According to LAK ΔSCF on r2SCAN geometries, a Ga atom (neighbours O at 1.83, 1.86 and 1.87 Å; H at 1.55 Å; nearest metal Ga at 3.04 Å; 1.55 Å from the defect) at an O vacancy with one H 2.9 Å away (charge -1; as H on metal; the missing O was bonded to 3 Ga; the metals nearest to the vacant site are Ga at 1.3 Å, Ga at 1.6 Å, Ga at 2.6 Å, Ga at 3.5 Å and Ga at 3.5 Å) in amorphous form of Ga2O3 (remark: not checked against measurements; a learned potential made the glass; metals trap two of the electrons; without the cell's charged background, about 0.2 eV higher per unit of positive charge) has a core-level Ga 2p binding-energy shift (relative to its element's mean in the defect-free film) of -0.07 eV.

According to LAK ΔSCF on r2SCAN geometries, a Ga atom (neighbours O at 1.82, 1.82, 1.87 and 1.87 Å; nearest metal Ga at 2.88 Å; 3.35 Å from the defect) at interstitial H (charge +1; as a hydroxyl; nearest metals Ga at 2.5 Å, Ga at 2.6 Å, In at 2.7 Å, Ga at 3.2 Å and Ga at 3.4 Å) in indium gallium oxide (amorphous, 1 In per 5 Ga) (remark: not checked against measurements; a learned potential made the glass; includes a lasting rearrangement of the glass; without the cell's charged background, about 0.2 eV higher per unit of positive charge) has a core-level Ga 2p binding-energy shift (relative to its element's mean in the defect-free film) of 0.21 eV.

According to LAK ΔSCF on r2SCAN geometries, a Ga atom (with a share of the trapped electrons; neighbours O at 1.88, 1.89 and 1.93 Å; nearest metal Zn at 2.51 Å; 1.76 Å from the defect) at an O vacancy (charge 0; the missing O was bonded to 2 In and 1 Ga; nearest metals Zn at 1.5 Å, Ga at 1.8 Å, In at 2.2 Å, In at 2.4 Å and In at 3.7 Å) in amorphous In-Ga-Zn oxide (In:Ga:Zn = 1:2:1) (remark: not checked against measurements; a learned potential made the glass) has a core-level Ga 2p binding-energy shift (relative to its element's mean in the defect-free film) of -0.27 eV.

According to HSE06 ΔSCF on r2SCAN geometries, the nearest metal to an H on metal at an O vacancy holding one H (charge +1) in indium gallium oxide (amorphous, 1 In per 2 Ga) (remark: not checked against measurements; a learned potential made the glass; without the cell's charged background, about 0.2 eV higher per unit of positive charge; some sites aren't minima in HSE06; some sites include a lasting rearrangement of the glass) has a core-level Ga 2p binding-energy shift (relative to its element's mean in the defect-free film, mean over 21 sites where that is Ga) of 0.13 eV, a core-level Ga 2p binding-energy shift (relative to its element's mean in the defect-free film, lowest of 21 sites where that is Ga) of -0.49 eV, a core-level Ga 2p binding-energy shift (relative to its element's mean in the defect-free film, highest of 21 sites where that is Ga) of 0.50 eV, a core-level Ga 2p binding-energy shift (relative to its element's mean in the defect-free film, mean over the 13 sites where it's bonded to 3 O and 1 H) of 0.11 eV and a core-level Ga 2p binding-energy shift (relative to its element's mean in the defect-free film, mean over the 8 sites where it's bonded to 4 O and 1 H) of 0.15 eV.

According to PBEsol ΔSCF on HSE06 geometries, a Ga atom (bonded to 3 N at 1.94 Å; 2.0 Å from the defect's centre; 6.1 Å into the Al0.25Ga0.75N from the interface at the N face (000-1) of GaN) at an N vacancy (charge +1; 6.1 Å into the Al0.25Ga0.75N from the interface at the Ga face (0001) of GaN) in a stack of Al0.25Ga0.75N/GaN(0001) with the Al0.25Ga0.75N coherently strained to the substrate (remark: atoms' shifts narrowly missed their lab check; one small model of the interface; the alloy is an ordered stand-in) has a core-level Ga 2p binding-energy shift (relative to the same atom without the defect) of 0.47 eV, an initial-state part of the Ga 2p shift (relative to the same atom without the defect) of 0.88 eV and a final-state (screening) part of the Ga 2p shift (relative to the same atom without the defect) of -0.41 eV.